Computed values

[PBEsol ΔSCF on r2SCAN+rVV10 geometries] InP(110) (clean surface), surface In atom (bonded to 3 P, and to N of the adsorbate; 0.1 Å below the adsorbate-free surface's top heavy atom; one of 2 alike) beside the adsorbed product of the step Hf(NMe2)4 → Hf(NMe2)3* + NMe2*, 0.68 nm⁻² coverage (remark: its lab check passed, but had no case like this; its calibration, in a metal, may not carry over; the product may have lower forms): In 3d5/2 core ionization energy (relative to the vacuum level of the surface with no adsorbate, calibrated using one experimental peak) = 448.86 eV
[r2SCAN ΔSCF on r2SCAN+rVV10 geometries] fluorinated cubic In2O3(111) (bixbyite structure, θ_F = 10.1 nm⁻²), surface In atom (bonded to 3 O and 4 F; 1.9 Å below the surface's top heavy atom) (remark: its lab check passed, but had no case like this; one of several forms of this termination; its calibration, in a metal, may not carry over): EB(In 3d5/2) (E_vac = 0, calibrated to one experimental line) = 451.22 eV
[PBEsol ΔSCF on r2SCAN+rVV10 geometries] OH-terminated amorphous InGaZnO4 (6.9 OH nm⁻²), surface In atom (bonded to 4 O, and to 2 F of the adsorbate; 1.3 Å below the adsorbate-free surface's top heavy atom) beside intact adsorbed WF6, 0.86 nm⁻² coverage (remark: its lab check passed, but had no case like this; one small patch, and a learned potential made the glass; the surface is metastable, as it has a lower form; its calibration, in a metal, may not carry over; a bond of the surface opens): In 3d5/2 core ionization energy (relative to the vacuum level of the surface with no adsorbate, calibrated using one experimental peak) = 449.58 eV
[r2SCAN ΔSCF on r2SCAN+rVV10 geometries] hydroxylated w-ZnO(0001) with a bridging OH coverage of 5.6 nm⁻², In atom (in CH4InO; bonded to O and C, and to 2 O of the surface) of the adsorbed product of the step O-InMe2* + H2O → O-InMe(OH)* + CH4 (earlier: InMe3 binds at O-H and loses Me as CH4), 0.92 nm⁻² coverage (remark: its lab check passed, but had no case like this; the slab has an unscreened polarization field; the slab's own field lowers the top's lines by roughly 0.2 eV against the substrate's; its calibration, in a metal, may not carry over; the product may have lower forms): In 3d5/2 core ionization energy (relative to the vacuum level of the surface with no adsorbate, calibrated using one experimental peak) = 447.83 eV
[PBEsol ΔSCF on r2SCAN+rVV10 geometries] clean Si(100)-p(2×2) with buckled dimers, In atom (in CH3In; bonded to C, and to 2 Si of the surface) of reacted InMe3 (split into CH3In (on Si) and 2 × CH3 (on Si)), 0.85 nm⁻² coverage (remark: its lab check passed, but had no case like this; its calibration, in a metal, may not carry over; other products may be lower): In 3d5/2 core ionization energy (relative to the vacuum level of the surface with no adsorbate, calibrated using one experimental peak) = 449.32 eV
[r2SCAN ΔSCF on r2SCAN+rVV10 geometries] β-Si3N4(0001) surface with 6.0 NH2 and 6.0 NH groups per nm², In atom (in C2H6In; bonded to 2 C, and to 2 N of the surface) of the adsorbed product of the step N-H* + InMe3 → N-InMe2* + CH4, 0.67 nm⁻² coverage (remark: its lab check passed, but had no case like this; its calibration, in a metal, may not carry over; the product may have lower forms): In 3d5/2 core ionization energy (relative to the vacuum level of the surface with no adsorbate, calibrated using one experimental peak) = 447.74 eV
[PBEsol ΔSCF on r2SCAN+rVV10 geometries] α-cristobalite SiO2(101) with 4.9 single silanols per nm², In atom (in C2H8HfInO3; bonded to 2 C and 2 O) of the adsorbed product of the step Hf-O-H* + InMe3 → Hf-O-InMe2* + CH4 (earlier: HfCl4 binds at O-H and loses Cl as HCl, then H2O replaces the grafted group's Cl with OH, releasing HCl (three times)), coverage 0.61 per nm² (remark: its lab check passed, but had no case like this; its calibration, in a metal, may not carry over; the product may have lower forms): In 3d5/2 core ionization energy (relative to the vacuum level of the surface with no adsorbate, calibrated using one experimental peak) = 450.51 eV
[PBEsol ΔSCF on r2SCAN+rVV10 geometries] structurally distorted (100)-oriented cubic TaN with a bare surface, In atom (in CH3In; bonded to C, and to Ta of the surface) of reacted InMe3 (split into CH3In (on Ta) and 2 × CH3 (on Ta)), 0.65 nm⁻² coverage (remark: its lab check passed, but had no case like this; the thin slab distorts; the surface is metastable, as it has a lower form; the slab is probably too thin, so it may be 0.4 eV off; its calibration, in a metal, may not carry over; other products may be lower): In 3d5/2 core-electron binding energy (CEBE) from EF on a scale anchored to one measured line = 445.00 eV
[HSE06 ΔSCF on r2SCAN+rVV10 geometries] bare InAs(110), surface In atom (bonded to 3 As; 0.7 Å below the surface's top heavy atom; one of 6 alike) (remark: its calibration, in a metal, may not carry over): EB(In 3d5/2) (E_vac = 0, calibrated to one experimental line) = 449.32 eV
[r2SCAN ΔSCF on r2SCAN+rVV10 geometries] O-covered Ir(111) (0.25 ML, fcc sites, 2×2), In atom (in CH3In; bonded to C, and to 3 Ir of the surface) of reacted InMe3 (split into CH3In (on Ir) and 2 × CH3 (on Ir)), 0.98 nm⁻² coverage (remark: its lab check passed, but had no case like this; its calibration, in a metal, may not carry over; other products may be lower): In 3d5/2 core-electron binding energy (CEBE) from EF on a scale anchored to one measured line = 444.16 eV
[RPBE ΔSCF on r2SCAN+rVV10 geometries] bare Ru(0001) surface, In atom (in C2H6In; bonded to 2 C, and to 3 Ru of the surface) of the adsorbed product of the step InMe3 → InMe2* + Me*, 0.99 nm⁻² coverage (remark: its lab check passed, but had no case like this; its calibration, in a metal, may not carry over; the product may have lower forms): In 3d5/2 core-electron binding energy (CEBE) from EF on a scale anchored to one measured line = 443.46 eV
[HSE06 ΔSCF on r2SCAN+rVV10 geometries] Si0.5Ge0.5(100)-(2×1), with one H on each dimer atom, In atom (in CH3In; bonded to C, and to 2 Ge of the surface) of reacted InMe3 (split into CH3In (on Ge) and 2 × CH3 (on Si)), coverage 0.82 per nm² (remark: its lab check passed, but had no case like this; one random arrangement of the alloy; its calibration, in a metal, may not carry over; other products may be lower): In 3d5/2 core ionization energy (relative to the vacuum level of the surface with no adsorbate, calibrated using one experimental peak) = 449.32 eV